DFT results

formula	space group	system	functional	remark	result	measured
Ge₂SiN₄	Pm, No. 6	+2% (001) biaxial strain	PBE+D3(BJ)	-	mean electron effective mass 0.34 electron masses	-
CaCu5-type LaCu₅	-	-	PBEsol	-	density of states within about 0.2 eV of the Fermi level 0.682 states/eV per atom	-
orthorhombic Cu₂GeSe₃	-	-	r²SCAN	doubtful: it includes the strain energy of another functional's geometry	energy relative to the Cc order -0.184 meV/atom	-
hexagonal ZnS	-	+2.4% shear deformation between [112̄0] and [11̄00]	PBE0@PBE	-	calculated smallest direct gap 3.902 eV	unstrained ZnS (2H, P63mc): band gap = 3.91 eV (2 K, gap at Gamma)